First-principles data

AlGa2PSb2 (I-4m2) by GGA-PBEsol → lowest zone-centre optic mode frequency (negative when imaginary) 50.13 cm^-1
AlAs3Ga3P (Pmm2) by r²SCAN → lowest zone-centre optic mode frequency (negative when imaginary) 73.11 cm^-1, average electronic part of the relative permittivity 10.12, orientationally averaged refractive index in the long-wavelength limit 3.181